Computed values

CuAlCOCl4 [P-1], -0.5% uniaxial strain along [100] | r²SCAN+D3(BJ) | longest Cu bond length in the first coordination shell 1.801 Å | strain averaged over the two transverse directions 0.251 %
Cu₂SiO₃ [Cmc2₁], -0.8% equibiaxial strain in (100) | rVV10 | longest Cu bond length in the first coordination shell 1.895 Å | lattice strain perpendicular to the (100) planes 1.173 %
KLiCu₂Br₄ [I222], -0.5% uniaxial strain parallel to [010] | hybrid DFT (HSE06) | longest Cu bond length in the first coordination shell 2.676 Å
LaCuSnS₃ [P2₁/m], -2% equibiaxial strain in (001) | DFT-PBEsol | longest Cu bond length in the first coordination shell 2.427 Å | lattice strain perpendicular to the (001) planes 2.043 %